## cubic CdSe (110)/trigonal SiO2 (01-11) heterointerface
r²SCAN+rVV10 with HSE06 band edges results
band offset CBM(CdSe) − CBM(SiO2): -3.14 eV